Q: What does HSE06 ΔSCF on r2SCAN+rVV10 geometries give for a C atom (bonded to 3 H and C; C-C 1.54 Å) of intact adsorbed AlEt3 on (0001)-oriented β-Si3N4 with surface concentrations of 6.0 × 10¹⁴ OH/cm² and 6.0 × 10¹⁴ NH/cm² (areal coverage of 0.67 per square nanometer) (remark: not checked against measurements; the surface is metastable, as it has a lower form)?
A: The C 1s core-level shift with respect to C bound to 3 H and one C in gas-phase triethylaluminum is -1.17 eV.

Q: What does PBEsol ΔSCF on r2SCAN geometries give for the Si–Ti complex (Si_C–Ti_Si) in 4H-silicon carbide (4H polytype, charge 0, on the C site with 4 Si at 1.89 Å and the Si site with 4 C at 1.88 to 1.89 Å, atom: C with 3 Si at 1.85 to 1.87 Å and 1 Ti at 2.00 Å, 2.0 Å from the defect) (remark: such values missed their lab check)?
A: The ΔE_B(C 1s) relative to the same site in the perfect lattice is -0.58 eV and the ΔE_B(C 1s) relative to the perfect-crystal C site average is -0.61 eV.